Computed values

Task: estimate the WC result for Mg<sub>7</sub>Pb in No. 187.
Answer: volume 23.1 Å3/atom

Task: estimate the LDA result for AsBrC in No. 160 (-1.5% biaxial strain in the (0001) plane).
Answer: volume 24.2 Å3/atom

Q: What does r2SCAN+D3(BJ) give for H<sub>4</sub>Si in No. 15 (remark: doubtful: two programs disagree under rev-vdW-DF2)?
A: The volume is 12.1 Å3/atom.

Q: What does PET-MAD-S 1.6 (machine-learned potential) give for Al<sub>3</sub>Cu<sub>3</sub>NbNi<sub>3</sub>Ti<sub>2</sub> in No. 44 (at 20 GPa)?
A: The volume is 11.8 Å3/atom.